Calculated properties

| Crystal | Case | Theory | Remark | ¹⁷O NMR quadrupolar coupling parameter C_Q [MHz] | ηQ |
|---|---|---|---|---|---|
| amorphous InGaZnO4 (a-InGaZnO4) | O atom (neighbours Ga at 1.86 Å (which has 5 O), Ga at 2.01 Å (5 O), In at 2.11 Å (5 O); H at 2.21 Å; 2.21 Å from the defect) at an O vacancy holding one H (charge -1; as H on metal; the missing O was bonded to 1 In, 1 Ga and 1 Zn; nearest metals In at 1.5 Å, Ga at 1.6 Å, Ga at 2.6 Å, Ga at 3.5 Å and Ga at 3.6 Å) | HSE06 on r2SCAN geometries | such values missed their lab check; a learned potential made the glass; the structure isn't a minimum in HSE06; metals trap two of the electrons, and in HSE06 such forms are almost never as stable as charge +1; the sign means little, as η is near 1 | -2.95 | 0.94 |